Simulation summary

compound & case & functional & remark & isotropic ¹¹⁵In hyperfine coupling [MHz] & principal ¹¹⁵In hyperfine value (smallest in size) [MHz] & principal ¹¹⁵In hyperfine value (middle in size) [MHz] & principal ¹¹⁵In hyperfine value (largest in size) [MHz] \\
\hline
amorphous InGaZnO4 of low density (5.53 g/cm³) & In atom (neighbours O at 2.05, 2.10, 2.15 and 2.20 Å; H at 2.01 Å; nearest metal Zn at 2.97 Å; 2.01 Å from the defect) at an O vacancy holding one H (charge 0; as H on metal; the missing O was bonded to 1 In and 2 Zn; nearest metals Zn at 1.5 Å, Zn at 2.2 Å, In at 2.3 Å, Ga at 3.0 Å and Zn at 3.4 Å) & HSE06 on r2SCAN geometries & not checked against measurements; a learned potential made the glass; it may ionize in a larger cell; this method's Ga and In couplings were 30 to 70% too small in two measured radicals; the isotropic part lacks core polarization; this form is never the stable one in HSE06 & 620 & 589 & 592 & 679 \\